{"formula": "SnGeBi3SbTe8", "sg": "Cm, #8", "xc": "PBE+D3(BJ)", "formation energy referenced to the Cm phases of SnGeBi4Te8 and SnGeSb4Te8 [meV per atom]": 0.808}